tetragonal LaIrGe (I41md) / PBEsol (remark: doubtful: it includes the strain energy of another functional's geometry) / formation enthalpy: -0.71 eV per atom